* CoPt₆In (P4/mmm, #123), -0.5% (001) biaxial strain: PBEsol (remark: not the ground state) net magnetization 0.40 μB/atom
* Ag₄Cd₂SnGeS₈ (Pm, #6), under 1.5 GPa: r2SCAN computed lowest direct band-gap energy E_dir 0.930 eV